Compound & System & Method & Remark & Interatomic distance from the attacked P center to the leaving-group O [angstrom] & Distance of the molecule's nitrogen atom from the attacked phosphorus atom [angstrom] & N(molecule)–H(transferred) distance [angstrom] & r(leaving O···transferred H) [angstrom] \\
\hline
Si$_{32}$P$_{4}$O$_{74}$ supercell representing PSG with Si/P = 8 & reaction P-O + NH3 → P-NH2 + H-O of one molecule with one P-O bond, pre-reaction complex at one 1.59 Å bond chosen for a low-energy transition state, attacked P bonded to 4 O, leaving O bonded to 2 P, P–O–P angle 132° & r²SCAN+rVV10 & the glass is a bond-switching model & 1.59 & 3.79 & 1.02 & 3.35 \\